Computed values

(2×2)-O/Ru(0001) (0.25 ML, hcp hollow), surface Ru atom (bonded to 9 Ru, and to 2 C of the adsorbate; 1.1 Å below the adsorbate-free surface's top heavy atom) beside intact adsorbed C2H4, 0.99 nm⁻² coverage / r2SCAN+rVV10 / minimum bond distance r_min(Ru–Ru): 2.66 Å / longest Ru–Ru bond length: 2.72 Å / interatomic distance of the Ru-C bond (substrate to adsorbate): 2.27 Å